Crystal & Space group & Case & Functional & Remark & Result \\
\hline
amorphous InGaZnO4 of low density (4.75 g/cm³) & - & metal with a share of the trapped electrons at interstitial H (charge -1; with two electrons trapped on metals) & LAK ΔSCF on r²SCAN geometries & not checked against measurements; a learned potential made the glass; without the cell's charged background, about 0.2 eV higher per unit of positive charge; some sites may ionize in a larger cell; most sites include a lasting rearrangement of the glass; most sites are probably less stable than at charge +1 & core-level Ga 2p binding-energy shift (relative to its element's mean in the defect-free film, mean over 5 sites where that is Ga) -0.77 eV; core-level Ga 2p binding-energy shift (relative to its element's mean in the defect-free film, lowest of 5 sites where that is Ga) -1.07 eV; core-level Ga 2p binding-energy shift (relative to its element's mean in the defect-free film, highest of 5 sites where that is Ga) -0.55 eV \\
diplatinum silicide (Pt$_{2}$Si) & I4/mmm, No. 139 & off-center substitutional O at the Pt site & LAK + defect scattering theory & not checked against measurements; spin-orbit coupling would change it & residual resistivity in the dilute limit (averaged over directions) 12.5 μΩ cm per at.% \\
amorphous indium gallium oxide with an atomic In:Ga ratio of 1:1 & - & In atom (neighbours O at 2.08, 2.13, 2.13, 2.17 and 2.26 Å; nearest metal Ga at 3.02 Å; 2.52 Å from the defect) at an O vacancy (charge +1; the missing O was bonded to 3 In and 1 Ga; nearest metals In at 2.1 Å, In at 2.2 Å, In at 2.5 Å, Ga at 3.2 Å and Ga at 3.2 Å) & HSE06 on r²SCAN geometries & a learned potential made the glass; this form is never the stable one in HSE06 & net s spin on the atom (in its PAW sphere) 0.012 electrons; net p spin on the atom (in its PAW sphere) 0.005 electrons; net d spin on the atom (in its PAW sphere) 0.004 electrons \\
gas-phase ion-pair formation e⁻ + Al(OiPr)3 → Al(OiPr)2⁻ + OiPr⁺ (rearranged) + e⁻ & - & - & B2GP-PLYP-D3(BJ)//ωB97X-D3(BJ) & not checked against measurements & thermochemical threshold energy at 0 K 9.17 eV \\
ruthenium monosilicide (RuSi) & Pm-3m, No. 221 & interstitial B atom ($\mathrm{B_{i}}$) & PBEsol + defect scattering theory & not checked against measurements; may not be converged with the cell's size & residual resistivity in the dilute limit 7.66 μΩ cm per at.% \\
interstitial H in the stack Ru(0001)/amorphous SiO$_{2}$/Ru(0001), with 1.1 additional O/nm² & - & 1.1 Å from the terminating plane of the electrode at interface 1, density per area 10.5×10¹³ cm⁻² & PBEsol & one site in one model & number of Bader electrons that the electrode gains from the defect -0.23; Bader charge of the H atom -0.24 e \\
reaction CF$_{3}$SO$_{3}$H(g) + e⁻ → SO$_{2}$(OH)⁺(g) + CF$_{3}$(g) + 2e⁻ & - & parent molecule: trifluoromethanesulfonic acid & PBE0-D3(BJ)//ωB97X-D3(BJ) & not checked against measurements & thermochemical threshold energy at 0 K 12.36 eV \\
amorphous MoO$_{3}$ with 4.1 × 10¹⁴ OH/cm² (model of Mo native oxide) & - & inhibitor layer of (dimethylamino)trimethylsilane (bound by SiMe3(NMe2) + H* → SiC3H9* + C2H7N), supercell area of 1.46 nm² & optB88-vdW//r²SCAN+rVV10 & r2SCAN+rVV10 missed its lab check on layers' densities and losses; one patch of a glass that a learned potential made & reaction energy per added molecule (from 0 to 0.7 per nm²) -1.31 eV; reaction energy per added molecule (from 0.7 to 1.4 per nm²) -1.01 eV; reaction energy per added molecule (from 1.4 to 2 per nm²) -0.90 eV; reaction energy per added molecule (from 2 to 2.7 per nm²) -0.89 eV; reaction energy per added molecule (from 2.7 to 3.4 per nm²) -0.44 eV \\